Calculated properties

When VN2Cl2 (Immm) is calculated with r²SCAN+rVV10, the volume is 19 Å³ per atom.
We ran r2SCAN on Ba2Au (Fm-3m) and found that its volume is 42 Å³ per atom.